Calculated properties

CaLaFeO4 in Cmc21, (001) surface | r2SCAN+U | surface energy per unit area: 1.10 J/m^2
YbZrSb in P4/nmm, (001) surface | r²SCAN | surface energy per unit area: 0.57 J/m^2